Computed values

Q: What does rev-vdW-DF2//r2SCAN+rVV10 give for a neutral N atom on Si's site in biaxially strained H-passivated Si(001)-2×1 (ε = −3.0%) (A_cell = 2.22 nm²) (remark: r2SCAN+rVV10 missed its lab check)?
A: The segregation energy from the ninth atomic layer to the top atomic layer, with that site's H gone to the gas as ½ H2 (negative if favourable) is -1.34 eV.